First-principles data

When a free-standing (001) film of 10 cation layers cut from rutile (P42/mnm) TiO2 (2×2 cell, with 4 NH3 taken up on each face per 84 Å² cell) is calculated with one-shot HSE06 on r²SCAN+rVV10 orbitals and geometries (remark: not checked against measurements; these methods wrongly put other TiO2 phases below rutile), the formation energy from bulk rutile (P42/mnm) and free NH3 molecules at 0 K is 150.3 meV per cation.